First-principles data

rev-vdW-DF2 gives an ordered monolayer of the carboxylic acid C12H25NO2 (R-COOH → RCOO* + ½ H2, R = 11-aminoundecyl) on bare Au(111) (3.92 molecules per nm², 2 per cell) (remark: this kind of calculation missed its lab check; such tilts were far too large; without the herringbone reconstruction) an average cant angle of the tails, measured from the surface normal of 50 °. rev-vdW-DF2 predicts that an ordered monolayer of the carboxylic acid C19H38O2 (R-COOH → RCOO* + ½ H2, R = octadecyl) on adsorbate-free Pt(111) surface (4.28 molecules per nm², 2 per cell) (remark: this kind of calculation missed its lab check; such tilts were far too large) has an average cant angle of the tails, measured from the surface normal of 42.5 °. rev-vdW-DF2 gives an ordered monolayer of the phosphonic acid C11H25O3P (R-PO(OH)2 → RPO3H* + ½ H2, R = undecyl) on unfunctionalized NiAl(110) (3.46 molecules per nm², 2 per cell) (remark: this kind of calculation missed its lab check; such tilts were far too large) an average cant angle of the tails, measured from the surface normal of 49 °. rev-vdW-DF2 predicts that an ordered monolayer of the aminosilane C14H16F17NSi (O-H* + R-SiMe2(NMe2) → O-SiMe2R* + HNMe2, R = 1H,1H,2H,2H-perfluorodecyl) on hydroxylated α-phase Al2O3 (1-102) bearing 4.1/nm² terminal OH and 4.1/nm² bridging OH (2.74 molecules per nm², 2 per cell) (remark: this kind of calculation missed its lab check; such tilts were far too large) has an average cant angle of the tails, measured from the surface normal of 40.5 °. rev-vdW-DF2 gives an ordered monolayer of the carboxylic acid C7H6O2 (R-COOH → RCOO* + H*, R = phenyl, H* on a surface anion) on unpassivated (110) face of rutile-structured GeO2 (4.2 molecules per nm², 3 per cell) (remark: this kind of calculation missed its lab check; sensitive to the slab's thickness; such tilts were far too large) an average cant angle of the tails, measured from the surface normal of 26.3 °. rev-vdW-DF2 predicts that an ordered monolayer of the thiol C4H10S (R-SH → RS* + H*, R = butyl, H* on a surface anion) on bare tetragonal SrTiO3(001), TiO2-ended (4.95 molecules per nm², 3 per cell) (remark: this kind of calculation missed its lab check; such tilts were far too large; protons moved, so the layer isn't quite the equation's product) has an average cant angle of the tails, measured from the surface normal of 27.3 °.